compound & symmetry & case & functional & remark & result \\
\hline
hcp iron & P6$_3$/mmc & Ti$_{Fe}$ defect, 1/36 substitution & GAM & doubtful & D(E) averaged from about 0.4 eV below to about 0.4 eV above E$_F$ 1.145 states/eV per atom; DOS spin polarization near E$_F$ -72.27 %; highest spin moment of any atom 2.587 μ_B \\
CaAu$_2$Al & Pnma & - & vdW-DF2 & - & D(E) averaged from about 0.4 eV below to about 0.4 eV above E$_F$ 0.361 states/eV per atom \\